Computed values

compound & space group & system & functional & remark & E_form [eV/atom] \\
\hline
orthorhombic Cu4AuAg & Amm2, no. 38 & SL with (m, n) = (1, 1) & GGA-PBEsol & - & 0.02 \\
rhombohedral Pt3CuRhTa & R3m, no. 160 & - & OFR2 & doubtful: it includes the strain energy of another functional's geometry & -0.22 \\
LuNiAl2 & Cmcm & - & r2SCAN meta-GGA & - & -0.69 \\
BaScN3 & Pm-3m & - & PET-MAD-S 1.6 (machine-learned potential) & - & -0.13 \\
tetragonal Al2CuTi2 & I4mm, no. 107 & - & GGA-PBEsol & - & -0.36 \\
rhombohedral CuPtBa2 & R3m, no. 160 & - & PET-OMat-S (machine-learned potential) & - & -0.44 \\
cubic GaRhV6 & Pm-3, no. 200 & - & GGA-PBEsol & - & -0.28 \\
tetragonal RhCuCo4Ti2 & P4/mmm, no. 123 & SL with (m, n) = (2, 2) & DFT-LDA & - & -0.37 \\
orthorhombic ordered Cd0.5Hg0.5SnSe & Pccm, no. 49 & SL with (m, n) = (1, 1) & GGA-PBEsol & - & -0.25 \\
tetragonal HfCo2SiGe & P4/mmm, no. 123 & SL with (m, n) = (2, 2) & GGA-PBEsol & - & -0.66 \\
monoclinic Zn2PbBaSb2F2 & P21/m, no. 11 & SL with (m, n) = (2, 2) & GGA-PBEsol & - & -1.30 \\
1T-VTe2 & P-3m1 & - & rev-vdW-DF2 & - & -0.30 \\
monoclinic SrSbO2Cl & P21/m, no. 11 & - & r2SCAN meta-GGA & - & -2.32 \\
orthorhombic In4Ir & Fmmm, no. 69 & - & DFT-LDA & doubtful: it includes the strain energy of another functional's geometry & -0.07 \\
monoclinic Y8ON & C2, no. 5 & SL with (m, n) = (1, 1) & GGA-PBEsol & - & -0.84 \\
tetragonal GaAuCu2S4 & I-42m, no. 121 & - & r2SCAN meta-GGA & - & -0.39 \\